Calculated properties

Ta substituting for Ru at the Σ3 (111)[1-10] symmetric tilt grain boundary in CsCl-type RuAl (one solute atom per 0.62 nm²) was studied in r2SCAN (remark: not checked against measurements), where its solute binding energy at the most stable site relative to a substitutional site in bulk RuAl, negative if bound equals -0.45 eV.